DFT results

Within PET-OMat-S (machine-learned potential), Dy2Pt5Si2 (P4/mmm, #123) is found to have a bulk modulus K of 156 GPa. Within EAM (force field), Co5Ni7 (Cmmm, #65) is found to have a bulk modulus K of 179 GPa. NaLiTa2S4 (P-3m1, #164) was studied in DFT-PBEsol, where its bulk modulus K equals 90 GPa. Within PET-MAD-S 1.6 (machine-learned potential), TaVW2 (Fm-3m, #225) is found to have a bulk modulus K of 207 GPa. Within MACE-MPA-0 (machine-learned potential), Nb3Mn2Pd (P4/mmm, #123) is found to have a bulk modulus K of 205 GPa. Within PET-OMat-S (machine-learned potential), Hg2Mg2S3Te (P4mm, #99) is found to have a bulk modulus K of 46 GPa. Pd2CuSn4 (R-3m) was studied in DFT-HSE06, where its bulk modulus K equals 89 GPa. Mg2GdPt9 (R-3m, #166) was studied in PET-OMat-S (machine-learned potential), where its bulk modulus K equals 164 GPa. Within PET-MAD-S 1.6 (machine-learned potential), Ba2MgF6 (I4/mmm) is found to have a bulk modulus K of 68 GPa. VRuGa (P63/mmc) was studied in DFT-PBEsol, where its bulk modulus K equals 221 GPa. CoRh4Ni2Cu (P4mm, #99) was studied in PET-OMat-S (machine-learned potential), where its bulk modulus K equals 182 GPa. ordered GaAs0.75Sb0.25 (P-4m2, #115) (at the lattice parameters of In4As3Sb) was studied in PET-OMAD-S (machine-learned potential), where its bulk modulus K equals 18 GPa. C24H20ClNO2Se2 (P-1, #2) was studied in r2SCAN+D3(BJ), where its bulk modulus K equals 8 GPa. VNi2Al (Fm-3m) was studied in DFT-r2SCAN, where its bulk modulus K equals 200 GPa. Within SevenNet-l3i5 (machine-learned potential), Ag5Si (C2/m, #12) is found to have a bulk modulus K of 87 GPa. YLuCd2P2O2 (P2/m) was studied in MACE-MPA-0+D3(BJ) (machine-learned potential), where its bulk modulus K equals 115 GPa.